crystal  space group  method  enthalpy of formation [eV/atom]
GaAlIn2N3P  Cm  DFT-PBEsol  -0.27